Calculated properties

HSE06 ΔSCF on r2SCAN geometries run on baddeleyite (ZrO2), gallium–chlorine complex (Ga(Zr)–Cl(O)), charge -2, on the O site with 3 Zr at 2.05 to 2.16 Å, atom: Cl with 1 Ga at 2.54 Å, 4 Zr at 2.56 to 3.11 Å and 9 O at 2.75 to 3.10 Å, part of the defect (remark: such values missed their lab check, which had only other elements) finished: Cl 2p XPS chemical shift vs. Cl on the O site (q = +1) = -1.35 eV